PET-MAD-S 1.6+D3(BJ) (machine-learned potential) gives Zn2NCl in P3m1, No. 156 (+1% biaxial strain in the (0001) plane) (remark: without LO-TO splitting) a highest Γ-point phonon frequency of 641 cm⁻¹.
DFT (PBEsol) predicts that Pb3HgSe4 in R3m has a ρ_calc of 6.714 g/cc, an avg. NN distance r_NN of 2.797 Å, a lattice constant a of 4.316 Å, a lattice parameter c of 52.34 Å and an average of the 4 shortest interatomic distances from the Pb site of 2.951 Å.
PBEsol+U predicts that CdCo2SnO6 in R3, No. 146 (on the lattice of CdTi2SnO6) has a largest local magnetic moment (spin contribution) of 2.770 μB.
DFT (PBEsol) gives lanthanum monoxide in Fm-3m, No. 225 (on the lattice of SmO) an elastic stiffness coefficient c44 of 45.53 GPa.
PET-OMat-S+D3(BJ) (machine-learned potential) gives Sn4GeS5Se5 in P3m1, No. 156 (-1% uniaxial strain along [11-20]) an average volume per atom of 23.3 A^3/atom.
r2SCAN+rVV10 predicts that lead zirconate titanate 50/50 in P4mm, No. 99 (P4mm order with 33% unlike pairs) (remark: doubtful: it relaxed to a cell whose proportions differ from the given one's by over 8%) has an average volume per atom of 13.5 A^3/atom.
DFT (PBEsol) gives Pb2SnTiO6 in Pmm2 a hole effective mass (harmonic mean over directions) of 0.556 m_e.
DFT-LDA gives CsPbFBr2 in P4/mmm, No. 123 (-2.25% uniaxial strain along [110]) an average volume per atom of 32.2 A^3/atom.